Computed values

1. alpha-GaN, vacancy-Al pair (Vac_{Ga}–Al_{Ga}), charge -1, spin 1, about C1 symmetry, nucleus: N with 3 Ga at 1.86 to 1.87 Å, 3.47 Å from the atom with the most spin: DD-PBE0 on HSE06 geometries a_iso(¹⁴N) 4.56 MHz, b(¹⁴N) in A∥ = a + 2b 2.29 MHz, ¹⁴N nuclear quadrupole coupling constant -1.61 MHz, spin density integrated over the atom's Voronoi cell 0.093 electrons
2. Si2N2O in Cmc21, vacancy of Si, charge +1, spin 1/2, about C1 symmetry, nucleus: N with 3 Si at 1.72 to 1.74 Å, 2.48 Å from the atom with the most spin: DD-PBE0 on HSE06 geometries (remark: the state is in doubt) a_iso(¹⁴N) 12.0 MHz, b(¹⁴N) in A∥ = a + 2b 9.21 MHz, ¹⁴N nuclear quadrupole coupling constant -1.32 MHz, spin density integrated over the atom's Voronoi cell 0.160 electrons
3. β-Si3N4 in P63/m, #176, Si-site Mn, charge 0, spin 3/2, about Cs symmetry, nucleus: N with 2 Si at 1.69 to 1.72 Å and 1 Mn at 1.85 Å, 1.85 Å from the atom with the most spin, mean of 2 alike: DD-PBE0 on HSE06 geometries a_iso(¹⁴N) 2.00 MHz, b(¹⁴N) in A∥ = a + 2b 0.82 MHz, ¹⁴N nuclear quadrupole coupling constant -1.18 MHz, spin density integrated over the atom's Voronoi cell 0.061 electrons
4. wurtzite AlN, interstitial Al, charge 0, spin 1/2, about Cs symmetry, nucleus: N with 5 Al at 1.94 to 2.12 Å, 3.82 Å from the atom with the most spin, mean of 2 alike: HSE06 hybrid DFT a_iso(¹⁴N) 17.3 MHz, b(¹⁴N) in A∥ = a + 2b 0.94 MHz, ¹⁴N nuclear quadrupole coupling constant -0.35 MHz, quadrupolar asymmetry parameter ηQ 0.66, spin density integrated over the atom's Voronoi cell 0.028 electrons, l = 0 projected spin population in the atom's PAW sphere 0.005 electrons